Calculated properties

According to r2SCAN meta-GGA, the Hᵢ–Mn(Ga) pair in wurtzite GaN (P6₃mc) (total magnetization (μB): 3 for q = +2, 4 for q = +1) (remark: the pair isn't bound at some charges; from an extrapolated curve; such values missed their lab check) has a relaxation energy (charge +2, from the geometry of charge +1) of 0.54 eV and a Huang Rhys factor (charge +2, from the geometry of charge +1) of 12.

According to HSE06 hybrid DFT, a Fe(B) center in cubic BAs (total magnetization (μB): 5 for q = 0, 4 for q = -1) (remark: the spin is unsure; such values missed their lab check) has a relaxation energy (charge 0, from the geometry of charge -1) of 0.04 eV, a Huang Rhys factor (charge 0, from the geometry of charge -1) of 1.1, an effective phonon energy (charge 0, along the 0/-1 configuration coordinate) of 36 meV, a relaxation energy (charge -1, from the geometry of charge 0) of 0.04 eV, a Huang Rhys factor (charge -1, from the geometry of charge 0) of 1.1 and an effective phonon energy (charge -1, along the 0/-1 configuration coordinate) of 36 meV.

According to HSE06 hybrid DFT, the V(N)–C(N) pair in beta-Si₃N₄ (first N site 3-coordinate by Si, mean 1.74 Å, second N site 3-coordinate by Si, mean 1.74 Å, spin-only moments 1 μB (charge -1) and 0 μB (charge -2), charge -1 in a higher-lying local minimum) (remark: the pair isn't bound at some charges; such values missed their lab check) has a relaxation energy (charge -1, from the geometry of charge -2) of 0.92 eV, a Huang Rhys factor (charge -1, from the geometry of charge -2) of 18, an effective phonon energy (charge -1, along the -1/-2 configuration coordinate) of 44 meV, a relaxation energy (charge -2, from the geometry of charge -1) of 0.96 eV, a Huang Rhys factor (charge -2, from the geometry of charge -1) of 17 and an effective phonon energy (charge -2, along the -1/-2 configuration coordinate) of 51 meV.

According to HSE06 hybrid DFT, a Cᵢ center in zinc-blende GaAs (total magnetization (μB): 2 for q = 0, 1 for q = -1) (remark: the spin is unsure; such values missed their lab check) has a relaxation energy (charge 0, from the geometry of charge -1) of 0.37 eV and a relaxation energy (charge -1, from the geometry of charge 0) of 0.50 eV.

At the HSE06 hybrid DFT level, the V(Ga)–Al(Zn) pair in InGaZnO₄ (P2/m) (ordered cations, spin moment of 1 μB in the +1 charge state and 0 μB in the 0 charge state) (remark: one charge is never the lowest (negative U); such values missed their lab check) shows a relaxation energy (charge +1, from the geometry of charge 0) of 1.37 eV, a Huang Rhys factor (charge +1, from the geometry of charge 0) of 44, an effective phonon energy (charge +1, along the +1/0 configuration coordinate) of 27 meV, a relaxation energy (charge 0, from the geometry of charge +1) of 1.54 eV, a Huang Rhys factor (charge 0, from the geometry of charge +1) of 50 and an effective phonon energy (charge 0, along the +1/0 configuration coordinate) of 28 meV.

According to HISS, Bi on Zn's site in wurtzite ZnO (P63mc) (net spin 0 μB at charge +3 and 1 μB at charge +2) (remark: such values missed their lab check) has a relaxation energy (charge +3, from the geometry of charge +2) of 1.27 eV and a relaxation energy (charge +2, from the geometry of charge +3) of 1.30 eV.

At the HSE06 hybrid DFT level, vanadium (V, which isn't a vacancy) on Al's site in zinc-blende AlAs (F-43m) (net spin 2 μB at charge 0 and 3 μB at charge -1) (remark: such values missed their lab check) shows a relaxation energy (charge 0, from the geometry of charge -1) of 0.21 eV, a Huang Rhys factor (charge 0, from the geometry of charge -1) of 12, an effective phonon energy (charge 0, along the 0/-1 configuration coordinate) of 17 meV, a relaxation energy (charge -1, from the geometry of charge 0) of 0.20 eV, a Huang Rhys factor (charge -1, from the geometry of charge 0) of 11 and an effective phonon energy (charge -1, along the 0/-1 configuration coordinate) of 16 meV.

At the HSE06 hybrid DFT level, a S(O) center in cassiterite (SnO₂) (total magnetization (μB): 1 for q = +1, 0 for q = 0) (remark: one charge is never the lowest (negative U); such values missed their lab check) shows a relaxation energy (charge +1, from the geometry of charge 0) of 0.83 eV, a Huang Rhys factor (charge +1, from the geometry of charge 0) of 27, an effective phonon energy (charge +1, along the +1/0 configuration coordinate) of 23 meV, a relaxation energy (charge 0, from the geometry of charge +1) of 0.87 eV, a Huang Rhys factor (charge 0, from the geometry of charge +1) of 31 and an effective phonon energy (charge 0, along the +1/0 configuration coordinate) of 22 meV.

According to r2SCAN meta-GGA, a Re(C) center in C (Fd3̄m) (total magnetization (μB): 1 for q = 0, 0 for q = -1) (remark: such values missed their lab check) has a relaxation energy (charge 0, from the geometry of charge -1) of 0.03 eV, a Huang Rhys factor (charge 0, from the geometry of charge -1) of 0.36, an effective phonon energy (charge 0, along the 0/-1 configuration coordinate) of 88 meV, a relaxation energy (charge -1, from the geometry of charge 0) of 0.03 eV, a Huang Rhys factor (charge -1, from the geometry of charge 0) of 0.37 and an effective phonon energy (charge -1, along the 0/-1 configuration coordinate) of 90 meV.

According to HISS, a C(O) center in A-La₂O₃ (total magnetization (μB): 2 for q = +2, 1 for q = +1) (remark: one charge is never the lowest (negative U); such values missed their lab check) has a relaxation energy (charge +2, from the geometry of charge +1) of 1.09 eV, a Huang Rhys factor (charge +2, from the geometry of charge +1) of 36, an effective phonon energy (charge +2, along the +2/+1 configuration coordinate) of 26 meV, a relaxation energy (charge +1, from the geometry of charge +2) of 1.09 eV, a Huang Rhys factor (charge +1, from the geometry of charge +2) of 36 and an effective phonon energy (charge +1, along the +2/+1 configuration coordinate) of 25 meV.

At the HISS level, the Naᵢ–Zn(Si) pair in diamond cubic Si (total magnetization (μB): 1 for q = 0, 0 for q = -1) (remark: such values missed their lab check) shows a relaxation energy (charge 0, from the geometry of charge -1) of 0.21 eV, a Huang Rhys factor (charge 0, from the geometry of charge -1) of 13, an effective phonon energy (charge 0, along the 0/-1 configuration coordinate) of 16 meV, a relaxation energy (charge -1, from the geometry of charge 0) of 0.34 eV, a Huang Rhys factor (charge -1, from the geometry of charge 0) of 12 and an effective phonon energy (charge -1, along the 0/-1 configuration coordinate) of 27 meV.

At the DD-RSH-CAM level, a Pdᵢ center in ordered InAs₀.₂₅P₀.₇₅ (P4̄3m) (ordered phase of the alloy) (remark: a lower state may be missing; unreliable, as a larger cell changes the relaxation energy greatly; this method missed its lab check on levels) shows a relaxation energy (electron capture at charge +1) of 0.20 eV and a mean phonon energy (electron capture at charge +1) of 25 meV.

According to HSE06 hybrid DFT, B on Al's site next to interstitial H in wurtzite AlN (P63mc) (net spin 1 μB at charge 0 and 0 μB at charge -1, in a metastable form at charge -1) (remark: one charge is never the lowest (negative U); such values missed their lab check) has a relaxation energy (charge 0, from the geometry of charge -1) of 1.34 eV, a Huang Rhys factor (charge 0, from the geometry of charge -1) of 22, an effective phonon energy (charge 0, along the 0/-1 configuration coordinate) of 58 meV, a relaxation energy (charge -1, from the geometry of charge 0) of 1.09 eV, a Huang Rhys factor (charge -1, from the geometry of charge 0) of 15 and an effective phonon energy (charge -1, along the 0/-1 configuration coordinate) of 68 meV.

At the r2SCAN meta-GGA level, a Rh(Mg) center in rock-salt MgO (total magnetization (μB): 1 for q = +2, 0 for q = +1) (remark: from an extrapolated curve; such values missed their lab check) shows a relaxation energy (charge +2, from the geometry of charge +1) of 0.92 eV and a Huang Rhys factor (charge +2, from the geometry of charge +1) of 12.

At the HSE06 hybrid DFT level, a Mg(Ti) center in anatase TiO₂ (I4₁/amd) (total magnetization (μB): 2 for q = +2, 1 for q = +1) (remark: the same atoms are lower as another defect; such values missed their lab check) shows a relaxation energy (charge +2, from the geometry of charge +1) of 0.83 eV, a Huang Rhys factor (charge +2, from the geometry of charge +1) of 17, an effective phonon energy (charge +2, along the +2/+1 configuration coordinate) of 40 meV, a relaxation energy (charge +1, from the geometry of charge +2) of 1.43 eV, a Huang Rhys factor (charge +1, from the geometry of charge +2) of 28 and an effective phonon energy (charge +1, along the +2/+1 configuration coordinate) of 47 meV.

At the r2SCAN meta-GGA level, a S(O) center in ordered Hf₀.₅Zr₀.₅O₂ (Pc) (O site, 2 Hf + 2 Zr neighbours at a mean 2.19 Å, net moment 0 μB at charge +4 and 1 μB at charge +3, metastable form at charge +3) (remark: it has rearranged away from the named sites; one charge is never the lowest (negative U); such values missed their lab check) shows a relaxation energy (charge +4, from the geometry of charge +3) of 2.35 eV and a relaxation energy (charge +3, from the geometry of charge +4) of 1.98 eV.

At the HISS level, the Fᵢ–Si(C) pair in 4H-SiC (at a cubic (k) C lattice site, total spin moment 0 μB in the +3 charge state and 1 μB in the +2 charge state) (remark: one charge is never the lowest (negative U); such values missed their lab check) shows a relaxation energy (charge +3, from the geometry of charge +2) of 1.78 eV, a Huang Rhys factor (charge +3, from the geometry of charge +2) of 36, an effective phonon energy (charge +3, along the +3/+2 configuration coordinate) of 49 meV and an effective phonon energy (charge +2, along the +3/+2 configuration coordinate) of 41 meV.

According to HISS, the Ta(Hf)–Ba(Hf) pair in baddeleyite-type HfO₂ (total magnetization (μB): 1 for q = 0, 0 for q = -1, metastable minimum for q = -1) (remark: one charge is never the lowest (negative U); such values missed their lab check) has a relaxation energy (charge 0, from the geometry of charge -1) of 1.40 eV, a Huang Rhys factor (charge 0, from the geometry of charge -1) of 54, an effective phonon energy (charge 0, along the 0/-1 configuration coordinate) of 22 meV, a relaxation energy (charge -1, from the geometry of charge 0) of 1.78 eV, a Huang Rhys factor (charge -1, from the geometry of charge 0) of 69 and an effective phonon energy (charge -1, along the 0/-1 configuration coordinate) of 23 meV.

At the r2SCAN meta-GGA level, the Hᵢ–F(O) pair in alpha-quartz SiO₂ (total magnetization (μB): 0 for q = +2, 1 for q = +1, metastable minimum for q = +1) (remark: one charge is never the lowest (negative U); the pair isn't bound at some charges; such values missed their lab check) shows a relaxation energy (charge +2, from the geometry of charge +1) of 2.79 eV.

According to DD-r²SCAN, a Sb(Ga) center in β-Ga₂O₃ (Ga site type: 6 × O at mean 2.00 Å, spin polarization 1 μB at q = +1 and 0 μB at q = 0) (remark: one charge is never the lowest (negative U); such values missed their lab check) has a relaxation energy (charge +1, from the geometry of charge 0) of 1.33 eV, a Huang Rhys factor (charge +1, from the geometry of charge 0) of 31, an effective phonon energy (charge +1, along the +1/0 configuration coordinate) of 38 meV, a relaxation energy (charge 0, from the geometry of charge +1) of 1.21 eV, a Huang Rhys factor (charge 0, from the geometry of charge +1) of 27 and an effective phonon energy (charge 0, along the +1/0 configuration coordinate) of 38 meV.

At the DD-RSH-CAM level, a Ca(Ga) center in luzonite Ga₀.₇₅Al₀.₂₅As (ordered phase of the alloy) (remark: unreliable, as a larger cell changes the relaxation energy greatly; this method missed its lab check on levels) shows a relaxation energy (electron capture at charge 0) of 0.19 eV and a mean phonon energy (electron capture at charge 0) of 21 meV.

According to r2SCAN meta-GGA, a V(Y) center in cubic Y₂O₃ (Ia3̄) (Y site type: 6 × O at mean 2.28 Å, spin polarization 1 μB at q = 0 and 0 μB at q = -1) (remark: one charge is never the lowest (negative U); such values missed their lab check) has a relaxation energy (charge 0, from the geometry of charge -1) of 1.00 eV, a Huang Rhys factor (charge 0, from the geometry of charge -1) of 25, an effective phonon energy (charge 0, along the 0/-1 configuration coordinate) of 34 meV, a relaxation energy (charge -1, from the geometry of charge 0) of 1.45 eV, a Huang Rhys factor (charge -1, from the geometry of charge 0) of 37 and an effective phonon energy (charge -1, along the 0/-1 configuration coordinate) of 35 meV.

According to DD-r²SCAN, a V(Sb) center in zinc-blende GaSb (F4̄3m) (total magnetization (μB): 1 for q = 0, 0 for q = -1) (remark: one charge is never the lowest (negative U); the same atoms are lower as another defect; such values missed their lab check) has a relaxation energy (charge -1, from the geometry of charge 0) of 0.43 eV.

According to HSE06 hybrid DFT, an Os(Cd) center in cubic CdTe (total magnetization (μB): 0 for q = +2, 1 for q = +1) (remark: such values missed their lab check) has a relaxation energy (charge +2, from the geometry of charge +1) of 0.28 eV, a Huang Rhys factor (charge +2, from the geometry of charge +1) of 32, an effective phonon energy (charge +2, along the +2/+1 configuration coordinate) of 8 meV, a relaxation energy (charge +1, from the geometry of charge +2) of 0.28 eV, a Huang Rhys factor (charge +1, from the geometry of charge +2) of 30 and an effective phonon energy (charge +1, along the +2/+1 configuration coordinate) of 8 meV.